First-principles data

At the r²SCAN level, a Si dangling bond (backed by three C) near the interface of SiO2 on the polar faces of 4H-SiC (0.8 Å into the 4H-SiC from interface 1, the Si face, (0001), of 4H-SiC against SiO2, total charge 0, reaction: Si-H + NH3 → Si-NH2 + H2) (remark: one path at one site in one model; the bonds that change differ from those named; a higher saddle may be missing; not checked against measurements) shows an ETS − [E(neutral passivated site) + E(NH3, gas)] of 2.11 eV.